Computed values

Ta3N5 (Cmcm), (001) surface, 10.3 Å film
functional: DFT (PBE)
specific surface energy: 1.60 J/m²

Zn2Cd3SSe2Te2 (Cm, no. 8)
functional: DFT (LDA)
remark: doubtful: it includes the strain energy of another functional's geometry
heat of formation: -0.47 eV atom⁻¹

L12 Fe3Ga (Pm-3m, no. 221), (111) surface, slab thickness = 6.2 Å
functional: DFT (PBEsol)
average distance from each atom to its closest neighbor: 2.486 angstrom
film thickness (nucleus to nucleus): 4.571 angstrom
shortest interatomic distance: 2.468 angstrom

magnesium zinc oxide Mg2ZnO3 (P-3m1, no. 164), Li_Mg defect, in-plane biaxial strain of +1.2%, (0001) orientation (pseudocubic {111}), 1-in-8 substitution
functional: DFT (LDA)
lattice parameter a: 2.998 angstrom
lattice parameter c: 7.147 angstrom
average distance from the impurity site to the 6 nearest atoms: 2.149 angstrom
relative variation of the volume per atom: -0.373 %